According to rev-vdW-DF2, TiSiSe₂ (Pmm2, #25) (with the lattice vectors of TiSiS₂) has a density of states at the Fermi energy of 0.488 states/eV per atom and an average v_F of 3.122 10⁵ m/s.
According to GGA-PBE, ScCd₄ (I4/m, #87) has a density of states at the Fermi energy of 0.507 states/eV per atom.
At the GGA-PBE level, ZrTaCu₂ (Pmma, #51) shows a density of states at the Fermi energy of 1.075 states/eV per atom.
At the vdW-DF2 level, rock-salt yttrium phosphide (Fm3̄m, #225) shows a density of states at the Fermi energy of 0.082 states/eV per atom.
According to r²SCAN+D3(BJ), SnSb₂O₄ (R3̄m, #166) (under 2 GPa pressure) has a density of states at the Fermi energy of 0.171 states/eV per atom.
According to GGA-PBE, Al₃NSb₂ (P3m1, #156) (biaxially strained by -1.2% in the (0001) plane) has a density of states at the Fermi energy of 0.244 states/eV per atom, a strain energy E_s of 2.163 meV atom⁻¹ and a mean in-plane stress (negative in compression) of -1.078 GPa.
According to r2SCAN meta-GGA, ZrC (P63/mmc) (at 5 GPa) has a density of states at the Fermi energy of 0.147 states/eV per atom and an average v_F of 6.895 10⁵ m/s.
According to DFT-LDA, Cd4SSe3 (P4/mmm) has a density of states at the Fermi energy of 0.246 states/eV per atom.
According to r2SCAN meta-GGA, platinum monogermanide (PtGe) (F4̄3m, #216) (under 4 GPa pressure) has a density of states at the Fermi energy of 0.401 states/eV per atom and an average v_F of 9.980 10⁵ m/s.
According to GGA-PBE, ZrTiSi4 (Amm2) (+1% uniaxial strain along [010], other dimensions held) has a density of states at the Fermi energy of 0.212 states/eV per atom, a strain energy E_s of 1.088 meV atom⁻¹ and an axial stress under uniaxial loading (tensile positive) of 2.382 GPa.
At the GGA-PBE level, TlInAsBr (Fmmm, #69) (+2% (100) biaxial strain, out-of-plane dimension fixed) shows a density of states at the Fermi energy of 0.147 states/eV per atom, a strain energy E_s of 2.453 meV atom⁻¹ and a mean in-plane stress (negative in compression) of 0.665 GPa.
According to GGA-PBE, ZnSiPBi (R3m, #160) has a density of states at the Fermi energy of 0.660 states/eV per atom and an average v_F of 5.043 10⁵ m/s.